Task: estimate the RPBE//rev-vdW-DF2 result for CH2CO* dissociation into CH2* and CO* on Ru(0001) (remark: not checked against measurements).
Answer: reaction energy with each species adsorbed separately -0.84 eV

Task: estimate the r2SCAN+rVV10//rev-vdW-DF2 result for the reaction Mo(CH2CHCH2)Cp(CO)2* + O* → Mo(cyclo[CCHCHCHCH])(CH2CHCH2)(CO)2* + OH* on Mo(110) (remark: this method puts whole depositions too far uphill).
Answer: reaction energy with each species adsorbed separately 0.43 eV